Compound & Space group & Case & Theory & Result \\
\hline
YLiS2O8 & Amm2 & at 15 GPa & PET-OMat-S+D3(BJ) (machine-learned potential) & mean atomic volume 10 Å^3/atom \\
rhombohedral cesium dichloroiodate & R-3m & - & GW (G0W0 from PBE) & calculated band gap E$_{g}$ 4.4 eV \\
Nb$_{2}$Se$_{3}$Te & - & two-dimensional structure & PET-OMAD-S (machine-learned potential) & ΔH$_{f}$ -0.8 eV atom⁻¹ \\
hexagonal GeSiC$_{2}$ & P-6m2 & - & PBE+D3(BJ) & a-axis length 3.175 Å; c lattice constant 6.835 Å; calculated density 3.471 g cm⁻³; mean nearest-neighbor separation 1.833 Å; minimum distance from C to its nearest neighbors 1.833 Å; longest C bond length in the first coordination shell 1.833 Å \\